First-principles data

At the rev-vdW-DF2 level, neutral V_Te in NiPd₂Te₆ [P3̄1m] (simulation box of 27 atoms) shows a DOS within ~0.4 eV of EF of 0.533 states/eV per atom. At the N12-SX level, Ge₃Sb₂Se₂Te₄ [Cm] shows a computed width of the largest electronic gap close to EF of 0.251 eV and a computed occupied-unoccupied gap of 0.251 eV. At the r²SCAN+rVV10 level, Ag_Ta in Ta₂Si (ditantalum silicide) [I4/mcm] (1 out of 16) shows a DOS within ~0.4 eV of EF of 0.510 states/eV per atom. According to GGA-PBEsol, W₄TaTi [Cmmm] has a θD from elastic constants of 331.4 K.